compound  space group  case  functional  remark  result  measured
GeN4Si2 (010)  P21/m  4.4 Å thick  revPBE+D3(BJ)  -  EA 4.9 eV  -
I5La3Si (100)  P-1  7.8 Å thick  DFT (LDA)  -  WF 3.6 eV  -
ordered Sn0.25Ge0.75O2  C2/m  -  DFT (r2SCAN)  -  unit cell dimension a 8.956 Å; lattice parameter b 5.940 Å; lattice constant c 4.514 Å; density 6.425 g/cm3; avg. NN distance rNN 1.903 Å; lattice angle β of the conventional cell 90.81 degrees  -
ZnO (zinc oxide)  F-43m  (110) surface plane, 6.5 Å thick  DFT (PBE)  -  avg. NN distance rNN 1.923 Å; slab thickness between the outermost nuclei 4.906 Å; minimum distance between any two atoms 1.874 Å  -
NbO8TaY2  C2  neutral vacancy on the yttrium sublattice (V_Y) (site 2 of 2), 24-atom simulation cell, with respect to the elemental phases  DFT (PBEsol)  -  formation energy 15.2 eV  -
Al4MgO8Zn  F-43m  -  r²SCAN+D3(BJ)-ATM  doubtful  hole effective mass (harmonic mean over directions) 1.131 m_0  -
AlAs2B  -  (11-20)-oriented slab, around 9 Å thick, {110} surface in the parent cubic setting, substitutional Sb on the outermost As sites  DFT (PBEsol)  -  ionization energy 4.8 eV  -
B3Fe4 (001)  C2/c  11.2 Å thick  DFT (PBE)  -  surface formation energy 3.3 J/m²  -
γ-germanium nitride  Fd-3m  nitrogen-site carbon (C_N), 6.25% C doping  hybrid DFT (HSE06)  -  calculated largest energy gap near the Fermi level 1.528 eV; calculated HOMO-LUMO gap 0.000 eV; net μ_spin per cell 1 μ_B; maximum atom-resolved spin moment 0.301 μ_B  -
MnS2Zn  P4/mmm  -  hybrid DFT (HSE06)  -  net magnetization 1.2 μB/atom  -
ordered W0.5Mo0.5 (010)  Imma  6.7 Å thick  EAM (force field)  -  surface formation energy 2.4 J/m²  -
Cd4S2TeSe  Pm  -  WC  -  ΔE_mix vs. Pmn21 Cd2SSe and Pmn21 Cd2STe 3.946 meV atom⁻¹  -
GeSb2Se2Te2  R3m  two-dimensional structure, thickness 1 layer  DFT (r2SCAN)  doubtful: it includes the strain energy of another functional's geometry  E_form -0.1 eV per atom  -
ordered GaAs0.8Sb0.2 (010)  Cm  8.1 Å thick  HSE06@PBE  -  EA 3.7 eV  -
AsBr2Pb2Rb (11-20)  P-6m2  6.4 Å thick  DFT (PBEsol)  -  surface formation energy 0.3 J/m²  -
ordered Ge1.5Si1.5N4  P-6  neutral vacancy on the nitrogen sublattice (V_N) (next to 2 Ge and 1 Si), 28-atom simulation cell, with respect to the elemental phases  DFT (PBE)  -  formation energy 2.8 eV  -
high quartz (silica)  -  -  DFT (r2SCAN)  doubtful: it includes the strain energy of another functional's geometry  E_form -2.9 eV per atom  SiO2 (α-quartz, P3121): formation enthalpy = -911 kJ/mol, or -3.15 eV/atom (298 K)
CaCd2Sb2 (10-11)  P-3m1  10.6 Å thick  DFT (PBEsol)  -  avg. NN distance rNN 2.867 Å; slab thickness between the outermost nuclei 10.60 Å; minimum distance between any two atoms 2.775 Å  -
CaSn (100)  Cmcm  4.8 Å thick  DFT (PBE)  -  surface formation energy 0.8 J/m²  -
AgAu2  P-3m1  -  PBEsol+D3(BJ)  -  average volume per atom 16 Å³/atom  -
ordered In0.5Al0.5N (11-20)  R3m  5.0 Å thick  DFT (PBE)  -  calculated lowest direct bandgap 0.578 eV  In0.5Al0.5N (alloy, wurtzite, P63mc): optical gap = 2.56 eV (film, sputtered on sapphire, degenerate n-type 10^20-10^21 cm-3, Burstein-Moss shifted)
ordered Mg0.5Zn0.5Se (10-10)  P63mc  10.6 Å thick  vdW-DF-cx  -  EA 4.6 eV  -
CGe3Si2 (100)  Imm2  7.3 Å thick  DFT (LDA)  -  avg. NN distance rNN 2.024 Å; slab thickness between the outermost nuclei 6.179 Å; minimum distance between any two atoms 1.770 Å  -
WP2 (tungsten diphosphide)  Cmc21  neutral vacancy on the phosphorus sublattice (V_P) (5-fold site), simulation box of 36 atoms  DFT (PBE)  -  density of states N(E) averaged over approximately EF ± 0.4 eV 0.335 states/eV per atom  -